Relaxed structures from a DFT study of a free-standing (111) film of 6 cation layers cut from polar orthorhombic (Pca21) HfO2; polar axis c, with 1 × (OH⁻ added on the positive face and H⁺ added on the negative face), doped with 2 Y for Hf and 1 O vacancy per 45 Å² cell

They can include metastable forms, forms that only their symmetry keeps from distorting, and reference structures, such as a clean host or a free molecule. Many lattices were held, and may come from another functional. Learned potentials proposed many of the starting structures, and made any amorphous part.

A film (2 H, 22 Hf, 48 O and 2 Y atoms), relaxed in r2SCAN+rVV10:
74
Lattice="7.1084 0 0 3.5377 6.319 0 0 0 32.7" pbc="T T F"
H 5.639 5.292 6.994
O 5.638 4.544 7.601
O 0.725 0.335 8.067
O 8.664 5.664 8.082
O 3.619 2.533 8.253
Hf 3.575 4.854 8.735
Hf 5.209 1.273 9
Hf 1.812 1.715 9.01
O 6.847 2.566 9.004
Hf 7.126 4.614 9.112
O 3.324 0.306 9.63
O 9.038 3.715 9.782
O 5.01 4.639 10.09
O 6.311 0.004 10.244
O 4.606 2.033 10.913
O 1.565 1.405 11.013
O 7.196 4.606 11.293
Hf 3.447 0.453 11.767
Hf 8.765 3.346 11.941
Hf 5.316 3.681 11.879
Hf 7.117 0.219 12.063
O 3.323 4.453 12.198
O 6.907 2.28 12.559
O 5.436 5.729 12.753
O 5.116 0.18 12.87
O 2.827 1.988 13.11
O 8.125 4.034 13.881
O 5.12 3.397 13.966
O 7.193 0.289 14.288
Hf 6.974 2.447 14.686
Hf 8.871 5.68 14.807
Hf 5.19 5.327 14.892
O 3.339 0.132 15.047
Hf 3.549 2.237 14.995
O 3.331 4.278 15.514
O 5.408 1.411 15.667
O 1.559 2.162 15.784
O 6.37 3.994 16.055
O 4.566 6.021 16.836
O 8.666 5.409 16.898
O 3.626 2.292 17.229
Hf 3.404 4.455 17.646
Hf 1.759 1.368 17.728
Hf 5.193 1.01 17.828
O 6.883 2.122 17.945
Hf 7.087 4.228 17.92
O 6.857 6.276 18.416
O 8.938 3.413 18.592
O 5.109 4.139 18.723
O 9.885 6.001 19.023
O 1.54 1.103 19.83
O 4.599 1.676 19.794
O 7.164 4.277 20.173
Hf 3.398 0.098 20.525
Hf 5.277 3.401 20.68
Hf 8.727 2.978 20.75
O 3.312 4.115 20.85
Hf 10.554 6.277 20.925
O 6.829 2.053 21.366
O 5.324 5.48 21.5
O 8.533 5.945 21.715
O 2.89 1.546 21.94
O 8.647 3.425 22.821
O 5.029 3.281 22.853
O 6.997 0.145 23.099
Y 6.848 2.29 23.616
Hf 3.353 2.413 23.657
Hf 8.76 5.382 23.691
Y 5.097 5.322 23.803
O 4.72 1.042 24.335
O 7.038 4.611 24.464
O 3.225 4.288 24.601
O 1.768 1.324 24.767
H 1.979 1.313 25.706

A film (2 H, 22 Hf, 48 O and 2 Y atoms), relaxed in r2SCAN+rVV10:
74
Lattice="7.1084 0 0 3.5377 6.319 0 0 0 32.5" pbc="T T F"
H 5.626 5.289 7.023
O 5.624 4.545 7.635
O 0.712 0.336 8.101
O 8.65 5.666 8.116
O 3.605 2.533 8.286
Hf 3.562 4.855 8.769
Hf 5.195 1.274 9.035
Hf 1.798 1.716 9.043
O 6.833 2.567 9.038
Hf 7.113 4.615 9.146
O 3.31 0.307 9.664
O 9.024 3.716 9.815
O 4.996 4.64 10.124
O 6.297 0.005 10.278
O 4.591 2.034 10.948
O 1.552 1.406 11.047
O 7.182 4.607 11.327
Hf 3.432 0.453 11.801
Hf 5.303 3.682 11.915
Hf 8.751 3.347 11.974
Hf 7.105 0.22 12.097
O 3.309 4.454 12.233
O 6.894 2.282 12.594
O 5.422 5.729 12.788
O 5.102 0.18 12.902
O 2.811 1.989 13.145
O 8.111 4.035 13.914
O 5.107 3.399 14.002
O 7.181 0.293 14.321
Hf 6.963 2.451 14.722
Hf 8.858 5.68 14.835
Hf 5.177 5.33 14.931
Hf 3.533 2.239 15.03
O 3.328 0.133 15.08
O 3.317 4.282 15.544
O 5.395 1.411 15.698
O 1.544 2.167 15.826
O 6.354 3.996 16.095
O 8.648 5.398 16.927
O 4.549 6.029 16.869
O 3.611 2.295 17.259
Hf 3.385 4.457 17.676
Hf 5.183 1.005 17.842
Hf 1.743 1.373 17.776
O 6.867 2.129 17.982
Hf 7.079 4.229 17.961
O 6.844 6.278 18.449
O 8.927 3.414 18.649
O 5.091 4.162 18.757
O 9.885 6.008 19.038
O 4.597 1.679 19.781
O 1.524 1.107 19.889
O 7.137 4.274 20.224
Hf 3.402 0.108 20.557
Hf 5.252 3.377 20.678
Hf 8.709 2.972 20.842
O 3.29 4.138 20.898
Hf 10.51 6.283 20.954
O 6.791 2.051 21.412
O 5.331 5.493 21.62
O 8.555 6.001 21.692
O 2.966 1.603 21.917
O 4.972 3.289 22.811
O 8.599 3.312 22.975
O 7.06 0.142 23.16
Y 6.735 2.273 23.68
Hf 3.323 2.372 23.711
Hf 4.976 5.187 23.693
Y 8.685 5.414 23.842
O 4.791 1.237 24.501
O 6.696 4.588 24.498
O 3.431 4.239 24.644
O 1.95 0.928 24.68
H 2.439 0.679 25.477

A film (2 H, 22 Hf, 48 O and 2 Y atoms), relaxed in r2SCAN+rVV10:
74
Lattice="7.1084 0 0 3.5377 6.319 0 0 0 32.7" pbc="T T F"
H 5.651 5.307 6.994
O 5.651 4.558 7.601
O 0.738 0.349 8.068
O 8.676 5.679 8.083
O 3.631 2.548 8.255
Hf 3.588 4.868 8.735
Hf 5.222 1.287 9.002
Hf 1.824 1.73 9.011
O 6.859 2.581 9.004
Hf 7.138 4.628 9.112
O 3.337 0.32 9.631
O 9.05 3.73 9.783
O 5.023 4.653 10.09
O 6.324 0.019 10.245
O 4.619 2.047 10.915
O 1.577 1.421 11.015
O 7.208 4.62 11.294
Hf 3.46 0.467 11.769
Hf 8.776 3.362 11.942
Hf 5.329 3.697 11.88
Hf 7.128 0.234 12.066
O 3.335 4.467 12.199
O 6.92 2.296 12.562
O 5.448 5.744 12.754
O 5.128 0.194 12.873
O 2.84 2.004 13.11
O 8.135 4.051 13.885
O 5.134 3.413 13.967
O 7.206 0.306 14.293
Hf 6.986 2.464 14.689
Hf 8.883 5.693 14.814
Hf 5.204 5.342 14.895
O 3.352 0.148 15.05
Hf 3.563 2.253 14.993
O 3.346 4.295 15.513
O 5.419 1.427 15.668
O 1.573 2.179 15.783
O 6.373 4.008 16.068
O 4.587 6.035 16.84
O 8.674 5.418 16.901
O 3.637 2.31 17.23
Hf 3.424 4.466 17.648
Hf 1.771 1.389 17.723
Hf 5.208 1.027 17.824
O 6.901 2.137 17.939
Hf 7.08 4.242 17.942
O 6.876 6.299 18.423
O 8.95 3.436 18.612
O 5.108 4.166 18.762
O 9.908 6.011 19.004
O 1.553 1.122 19.828
O 4.646 1.702 19.782
O 7.152 4.284 20.194
Hf 3.41 0.145 20.519
Hf 8.737 3.014 20.757
Hf 5.29 3.398 20.762
O 3.329 4.156 20.895
Hf 10.597 6.288 20.876
O 6.861 2.02 21.385
O 5.369 5.531 21.551
O 8.545 5.982 21.677
O 2.964 1.678 21.881
O 8.508 3.507 22.824
O 5.121 3.288 22.932
O 6.979 0.052 23.056
Y 6.906 2.147 23.646
Hf 8.839 5.389 23.616
Hf 3.287 2.33 23.734
Y 5.09 5.351 23.83
O 4.738 0.957 24.319
O 1.79 1.241 24.513
O 3.218 4.272 24.588
O 7.102 4.576 24.794
H 7.175 4.88 25.706

A film (2 H, 22 Hf, 48 O and 2 Y atoms), relaxed in r2SCAN+rVV10:
74
Lattice="7.1084 0 0 3.5377 6.319 0 0 0 32.9" pbc="T T F"
H 5.602 5.086 7.017
O 5.61 4.318 7.6
O 0.71 0.1 8.058
O 8.638 5.423 8.075
O 3.589 2.321 8.243
Hf 3.559 4.619 8.732
O 6.841 2.338 8.936
Hf 5.198 1.047 8.965
Hf 1.782 1.5 8.99
Hf 7.094 4.377 9.113
O 3.293 0.083 9.594
O 9.012 3.498 9.796
O 4.991 4.396 10.102
O 9.838 6.09 10.212
O 4.665 1.781 10.871
O 1.529 1.213 11.004
O 7.136 4.352 11.315
Hf 3.422 0.229 11.708
Hf 8.736 3.114 11.939
Hf 5.253 3.462 11.921
Hf 7.028 0.024 12.045
O 3.312 4.246 12.19
O 6.833 2.083 12.527
O 5.374 5.653 12.775
O 8.54 6.052 12.842
O 3.073 1.815 12.982
O 8.377 3.49 14.036
O 5.299 3.404 14.112
O 6.979 0.233 14.245
Hf 6.89 2.206 14.721
Hf 3.366 2.386 14.908
Hf 5.016 5.419 14.934
Hf 8.774 5.447 14.855
O 3.313 4.348 15.253
O 1.812 1.193 15.413
O 4.918 1.177 15.386
O 6.908 5.018 15.592
O 6.905 2.497 16.771
O 8.932 5.42 17.006
O 4.83 5.453 16.997
O 3.379 2.59 17.145
Hf 6.983 4.531 17.637
Y 1.572 1.317 17.772
Y 5.137 1.347 17.816
Hf 3.335 4.459 18.115
O 3.372 0.036 18.566
O 8.541 3.547 18.691
O 5.367 3.726 18.684
O 6.832 0.18 18.888
O 1.683 1.355 20.049
O 4.732 1.695 20.027
O 3.35 4.291 20.339
O 7.1 4.531 20.492
Hf 3.413 0.306 20.688
Hf 5.347 3.498 20.776
Hf 7.098 0.23 20.894
Hf 8.688 3.259 20.883
O 6.907 2.169 21.528
O 5.204 5.598 21.597
O 8.77 6.135 21.708
O 2.947 1.996 22.052
O 5.14 3.379 22.876
O 8.198 3.861 22.897
O 7.195 0.258 23.245
Hf 6.996 2.325 23.75
Hf 5.1 5.205 23.706
Hf 8.852 5.67 23.669
O 6.832 6.256 23.855
Hf 3.398 2.216 23.957
O 3.277 4.349 24.448
O 5.24 1.339 24.488
O 1.572 1.952 24.753
O 6.243 3.891 25.064
H 6.678 4.137 25.883

A film (2 H, 22 Hf, 48 O and 2 Y atoms), relaxed in r2SCAN+rVV10:
74
Lattice="7.1084 0 0 3.5377 6.319 0 0 0 32.9" pbc="T T F"
H 5.594 5.103 7.024
O 5.604 4.339 7.612
O 0.689 0.117 8.086
O 8.636 5.444 8.099
O 3.58 2.342 8.268
Hf 3.544 4.637 8.76
Hf 5.194 1.064 8.99
Hf 1.771 1.516 9.012
O 6.83 2.358 8.961
Hf 7.082 4.397 9.128
O 3.283 0.103 9.609
O 8.997 3.513 9.807
O 5.001 4.415 10.109
O 9.818 6.123 10.257
O 4.644 1.804 10.898
O 1.513 1.218 11.028
O 7.133 4.382 11.339
Hf 3.409 0.24 11.724
Hf 8.731 3.129 11.948
Hf 5.233 3.485 11.928
Hf 7.008 0.057 12.104
O 3.302 4.284 12.146
O 6.823 2.131 12.569
O 5.384 5.684 12.836
O 8.501 6.099 12.912
O 3.048 1.822 12.994
O 8.574 3.554 14.032
O 5.053 3.462 14.106
O 6.947 0.095 14.305
Y 6.848 2.299 14.835
Hf 3.306 2.413 14.891
Hf 8.736 5.444 14.9
Hf 4.99 5.391 14.981
O 4.785 1.135 15.48
O 1.804 1.215 15.499
O 3.248 4.321 15.692
O 6.886 4.689 15.671
O 4.908 5.542 17.018
O 8.794 5.582 17.065
O 6.669 2.351 17.187
O 3.524 2.439 17.327
Hf 5.071 1.167 17.834
Y 1.558 1.312 17.83
Hf 6.899 4.463 17.798
Hf 3.332 4.458 17.884
O 3.386 0.034 18.605
O 8.629 3.558 18.625
O 5.171 4.03 18.838
O 6.711 0.081 18.923
O 4.734 1.716 19.867
O 1.635 1.306 20.069
O 7.102 4.455 20.392
Hf 3.418 0.274 20.695
O 3.296 4.293 20.681
Hf 5.304 3.462 20.814
Hf 7.106 0.134 20.928
Hf 8.681 3.217 20.901
O 6.86 2.113 21.544
O 5.296 5.585 21.642
O 8.703 6.198 21.732
O 2.982 1.915 22.049
O 5.123 3.348 22.912
O 8.166 3.837 22.868
O 7.178 0.189 23.226
Hf 6.969 2.276 23.735
Hf 5.099 5.171 23.741
Hf 8.835 5.624 23.676
Hf 3.402 2.166 23.963
O 6.831 6.21 23.956
O 5.247 1.293 24.493
O 3.255 4.303 24.463
O 1.557 1.908 24.715
O 6.24 3.83 25.079
H 6.708 4.086 25.876

A film (2 H, 22 Hf, 48 O and 2 Y atoms), relaxed in r2SCAN+rVV10:
74
Lattice="7.1084 0 0 3.5377 6.319 0 0 0 32.8" pbc="T T F"
H 5.658 5.031 6.976
O 5.667 4.273 7.572
O 0.749 0.053 8.044
O 8.701 5.376 8.057
O 3.646 2.277 8.226
Hf 3.609 4.569 8.718
Hf 5.26 0.997 8.947
O 6.895 2.292 8.92
Hf 1.835 1.449 8.969
Hf 7.147 4.331 9.086
O 3.348 0.038 9.564
O 1.954 3.446 9.765
O 5.066 4.351 10.067
O 9.879 6.056 10.216
O 4.708 1.739 10.854
O 1.577 1.15 10.984
O 7.199 4.317 11.296
Hf 3.474 0.174 11.679
Hf 8.797 3.062 11.904
Hf 5.298 3.419 11.884
O 3.367 4.218 12.103
Hf 10.61 6.31 12.061
O 6.888 2.065 12.525
O 5.45 5.618 12.792
O 3.112 1.756 12.949
O 8.566 6.033 12.868
O 8.638 3.488 13.987
O 5.118 3.395 14.061
O 7.012 0.028 14.261
Y 6.913 2.233 14.791
Hf 3.371 2.347 14.846
Hf 5.055 5.325 14.935
Hf 8.801 5.377 14.854
O 4.85 1.069 15.435
O 1.869 1.148 15.453
O 3.312 4.255 15.646
O 6.951 4.622 15.627
O 4.973 5.476 16.973
O 8.858 5.515 17.02
O 6.733 2.285 17.143
O 3.588 2.372 17.279
Hf 5.135 1.1 17.787
Y 1.623 1.245 17.784
Hf 3.397 4.392 17.837
Hf 6.963 4.396 17.754
O 8.696 3.491 18.58
O 6.988 6.288 18.558
O 5.234 3.964 18.792
O 6.775 0.014 18.877
O 4.796 1.65 19.821
O 1.699 1.238 20.023
O 7.167 4.388 20.343
Hf 3.482 0.207 20.649
O 3.361 4.226 20.641
Hf 5.368 3.395 20.768
Hf 0.063 0.067 20.883
Hf 8.745 3.15 20.854
O 6.925 2.046 21.496
O 5.362 5.517 21.596
O 8.767 6.132 21.685
O 3.044 1.848 22.004
O 8.229 3.771 22.822
O 5.187 3.28 22.866
O 0.135 0.123 23.18
Hf 8.9 5.558 23.629
Hf 7.034 2.209 23.69
Hf 5.164 5.102 23.694
Hf 3.466 2.099 23.917
O 6.895 6.143 23.909
O 5.312 1.225 24.446
O 3.319 4.236 24.414
O 1.621 1.843 24.672
O 6.303 3.763 25.033
H 6.777 4.025 25.824

A film (2 H, 22 Hf, 48 O and 2 Y atoms), relaxed in r2SCAN+rVV10:
74
Lattice="7.1084 0 0 3.5377 6.319 0 0 0 32.8" pbc="T T F"
H 5.6 5.162 6.996
O 5.612 4.399 7.585
O 0.693 0.177 8.059
O 8.644 5.501 8.071
O 3.59 2.403 8.243
Hf 3.553 4.694 8.735
O 6.837 2.417 8.936
Hf 5.204 1.12 8.967
Hf 1.779 1.574 8.984
Hf 7.091 4.456 9.099
O 3.292 0.163 9.58
O 9.005 3.57 9.782
O 5.011 4.481 10.083
O 9.822 6.18 10.232
O 4.651 1.862 10.878
O 1.518 1.273 10.997
O 7.144 4.441 11.313
Hf 3.413 0.292 11.695
Hf 8.742 3.183 11.921
Hf 5.247 3.547 11.902
Hf 7.016 0.115 12.081
O 3.31 4.338 12.116
O 6.842 2.197 12.55
O 5.384 5.745 12.816
O 8.509 6.156 12.879
O 3.037 1.859 12.971
O 8.616 3.6 14.02
O 5.057 3.517 14.06
O 6.958 0.172 14.269
Y 6.862 2.36 14.813
Hf 3.354 2.486 14.843
Hf 8.739 5.499 14.862
Hf 5 5.48 14.971
O 4.834 1.208 15.45
O 1.835 1.316 15.539
O 6.845 4.774 15.537
O 3.306 4.384 15.657
O 8.772 5.598 16.986
O 4.754 5.822 17.045
O 6.842 2.154 17.24
O 3.505 2.434 17.217
Hf 1.746 1.414 17.737
Hf 5.1 1.142 17.814
Y 6.909 4.432 17.848
Hf 3.299 4.522 17.821
O 3.305 0.193 18.502
O 8.801 3.41 18.645
O 4.975 4.076 18.847
O 9.915 6.219 19.033
O 4.643 1.755 19.838
O 1.475 1.202 19.875
O 7.077 4.437 20.247
Hf 3.353 0.266 20.616
Hf 8.622 3.149 20.843
Hf 5.244 3.464 20.781
Hf 7.026 0.071 20.936
O 3.221 4.259 20.911
O 6.812 2.082 21.487
O 5.286 5.555 21.608
O 8.581 6.226 21.718
O 2.798 1.812 21.985
O 8.023 3.827 22.802
O 5.023 3.27 22.859
O 7.098 0.139 23.183
Hf 8.735 5.576 23.633
Hf 6.88 2.233 23.685
Hf 5.014 5.104 23.691
Hf 3.309 2.102 23.899
O 6.728 6.169 23.969
O 5.16 1.244 24.446
O 3.163 4.245 24.399
O 1.468 1.899 24.664
O 6.135 3.773 25.032
H 6.627 4.061 25.804

A film (2 H, 22 Hf, 48 O and 2 Y atoms), relaxed in r2SCAN+rVV10:
74
Lattice="7.1084 0 0 3.5377 6.319 0 0 0 33.1" pbc="T T F"
H 4.46 6.004 7.014
O 4.604 5.951 7.962
O 3.52 2.684 8.446
O 8.74 5.422 8.396
O 6.982 2.669 8.771
Y 5.206 1.369 9.226
Hf 3.417 4.604 9.169
Y 1.724 1.517 9.262
Hf 7.291 4.513 9.574
O 3.413 0.192 10.008
O 5.204 4.343 10.185
O 9.041 3.656 10.287
O 6.763 0.077 10.39
O 4.671 1.991 11.344
O 1.662 1.4 11.469
O 7.238 4.554 11.701
Hf 3.498 0.441 12.112
Hf 5.367 3.66 12.225
Hf 7.194 0.229 12.384
Hf 8.838 3.288 12.381
O 3.41 4.449 12.429
O 6.95 2.264 12.948
O 5.473 5.708 13.092
O 5.205 0.096 13.181
O 2.923 1.988 13.519
O 5.181 3.393 14.329
O 8.206 4.004 14.286
O 7.262 0.279 14.651
Hf 7.034 2.434 15.071
Hf 8.942 5.678 15.162
Hf 5.256 5.318 15.254
O 3.415 0.111 15.39
Hf 3.619 2.23 15.387
O 3.397 4.272 15.879
O 5.473 1.393 16.041
O 1.621 2.147 16.172
O 6.412 3.975 16.437
O 4.644 6.011 17.203
O 8.719 5.389 17.261
O 3.689 2.272 17.604
Hf 3.47 4.437 18.006
Hf 1.82 1.358 18.114
Hf 5.256 0.986 18.192
O 6.942 2.111 18.337
Hf 7.147 4.221 18.303
O 6.931 6.265 18.816
O 9.004 3.405 18.982
O 5.156 4.139 19.106
O 9.979 5.983 19.359
O 4.66 1.664 20.141
O 1.63 1.09 20.221
O 7.216 4.272 20.532
Hf 3.466 0.117 20.927
Hf 5.365 3.33 21.052
Hf 8.776 3.014 21.178
Hf 3.589 6.24 21.224
O 3.376 4.11 21.272
O 6.923 1.934 21.768
O 5.43 5.407 21.901
O 8.711 6.081 22.005
O 2.913 1.66 22.319
O 5.165 3.121 23.136
O 8.141 3.686 23.096
O 3.663 6.31 23.467
Hf 8.869 5.433 23.923
Hf 7.002 2.08 23.967
Hf 5.146 4.948 23.979
Hf 3.434 1.953 24.215
O 6.86 6.012 24.278
O 5.294 1.091 24.737
O 3.294 4.098 24.686
O 1.589 1.759 24.965
O 6.25 3.613 25.322
H 6.75 3.905 26.086

A film (2 H, 22 Hf, 48 O and 2 Y atoms), relaxed in r2SCAN+rVV10:
74
Lattice="7.1084 0 0 3.5377 6.319 0 0 0 33" pbc="T T F"
H 4.833 5.814 7.008
O 4.975 5.726 7.956
O 8.915 5.725 8.231
O 3.727 2.611 8.449
O 6.836 2.381 8.651
Hf 3.397 4.623 9.117
Hf 5.225 1.27 9.216
Y 1.761 1.522 9.179
Y 7.071 4.544 9.237
O 3.48 0.283 9.924
O 9.004 3.635 10.065
O 5.05 4.479 10.244
O 6.674 0.092 10.314
O 4.809 1.963 11.171
O 1.651 1.392 11.351
O 7.209 4.556 11.608
Hf 3.504 0.425 12.014
Hf 5.369 3.669 12.143
Hf 8.798 3.315 12.224
Hf 7.192 0.229 12.31
O 3.371 4.456 12.345
O 6.965 2.261 12.866
O 5.468 5.726 13.009
O 5.198 0.117 13.09
O 2.964 2.008 13.365
O 5.186 3.413 14.237
O 8.219 4.005 14.175
O 7.252 0.279 14.556
Hf 7.037 2.445 14.975
Hf 8.936 5.676 15.064
Hf 5.255 5.329 15.165
O 3.412 0.124 15.282
Hf 3.614 2.239 15.261
O 3.397 4.277 15.785
O 5.467 1.408 15.935
O 1.628 2.143 16.059
O 6.428 3.992 16.336
O 4.646 6.02 17.109
O 8.72 5.403 17.162
O 3.687 2.282 17.502
Hf 3.47 4.445 17.909
Hf 1.825 1.37 18.014
Hf 5.256 1.001 18.088
O 6.946 2.121 18.228
Hf 7.148 4.233 18.207
O 6.931 6.277 18.718
O 9.004 3.416 18.882
O 5.158 4.147 19.006
O 9.979 5.996 19.261
O 4.661 1.676 20.043
O 1.63 1.103 20.123
O 7.216 4.284 20.435
Hf 3.467 0.13 20.829
Hf 5.364 3.342 20.956
Hf 8.775 3.026 21.082
Hf 3.587 6.253 21.125
O 3.375 4.122 21.174
O 6.923 1.947 21.672
O 5.429 5.42 21.803
O 8.71 6.094 21.909
O 2.913 1.673 22.223
O 5.164 3.134 23.04
O 8.142 3.697 23
O 0.125 0.004 23.372
Hf 8.869 5.445 23.827
Hf 7.002 2.092 23.872
Hf 5.146 4.961 23.882
Hf 3.433 1.966 24.119
O 6.859 6.024 24.181
O 5.293 1.104 24.641
O 3.293 4.11 24.591
O 1.589 1.771 24.87
O 6.249 3.626 25.226
H 6.748 3.917 25.992

A film (2 H, 22 Hf, 48 O and 2 Y atoms), relaxed in r2SCAN+rVV10:
74
Lattice="7.1084 0 0 3.5377 6.319 0 0 0 33" pbc="T T F"
H 5.523 5.753 7.022
O 5.295 5.675 7.953
O 8.577 5.67 8.296
O 3.597 2.357 8.396
O 6.71 2.545 8.699
Y 3.41 4.552 8.957
Hf 5.101 1.254 9.215
Y 1.632 1.438 9.202
Hf 7.097 4.533 9.396
O 3.421 0.189 10.028
O 8.837 3.573 10.029
O 6.745 0.202 10.214
O 5.19 4.389 10.203
O 4.714 1.944 11.172
O 1.657 1.376 11.384
O 7.217 4.549 11.605
Hf 3.475 0.413 12.072
Hf 5.351 3.64 12.112
Hf 7.169 0.215 12.243
Hf 8.791 3.29 12.2
O 3.357 4.441 12.211
O 6.929 2.25 12.829
O 5.427 5.685 12.989
O 5.211 0.096 13.07
O 2.94 2.021 13.384
O 5.163 3.397 14.228
O 8.205 3.996 14.15
O 7.245 0.273 14.533
Hf 7.025 2.433 14.945
Hf 8.931 5.667 15.048
Hf 5.238 5.315 15.147
O 3.403 0.111 15.239
Hf 3.605 2.233 15.267
O 3.38 4.272 15.773
O 5.459 1.393 15.925
O 1.609 2.137 16.051
O 6.417 3.98 16.318
O 8.704 5.395 17.149
O 4.636 6.009 17.094
O 3.673 2.272 17.492
Hf 3.455 4.439 17.899
Hf 1.806 1.362 18.002
Hf 5.242 0.991 18.077
O 6.93 2.114 18.223
Hf 7.132 4.225 18.19
O 6.917 6.269 18.705
O 8.989 3.409 18.869
O 5.143 4.138 18.992
O 9.967 5.988 19.247
O 4.648 1.668 20.031
O 1.616 1.096 20.111
O 7.201 4.277 20.422
Hf 3.452 0.122 20.816
Hf 5.351 3.334 20.942
Hf 8.761 3.019 21.069
Hf 3.574 6.246 21.113
O 3.362 4.115 21.159
O 6.909 1.939 21.659
O 5.415 5.412 21.79
O 8.697 6.086 21.895
O 2.899 1.666 22.21
O 5.151 3.127 23.027
O 8.128 3.69 22.987
O 3.649 6.315 23.358
Hf 8.855 5.439 23.814
Hf 6.988 2.085 23.859
Hf 5.132 4.954 23.87
Hf 3.419 1.959 24.105
O 6.846 6.018 24.166
O 5.279 1.097 24.628
O 3.28 4.104 24.578
O 1.575 1.764 24.856
O 6.235 3.619 25.213
H 6.735 3.911 25.978
